Crystal; Case; Method; Remark; Bond length O-H [Å]; Bond length O-Ta [Å]; Bond length O-Hf [Å]; Height above the adsorbate-free surface's top heavy atom [Å]
α-cristobalite SiO2 (101) with silanol number αOH = 4.9 nm⁻² (single silanols); "O atom (in Cl3H3HfO4Ta; bonded to H, Ta and Hf) of the adsorbed product of the step Ta-O-H* + HfCl4 → Ta-O-HfCl3* + HCl (earlier: TaCl5 binds at O-H and loses Cl as HCl, then H2O replaces the grafted group's Cl with OH, releasing HCl (four times)), coverage 0.61 per nm²"; r2SCAN+rVV10; the product may have lower forms; 0.96; 2.09; 2.15; 2.8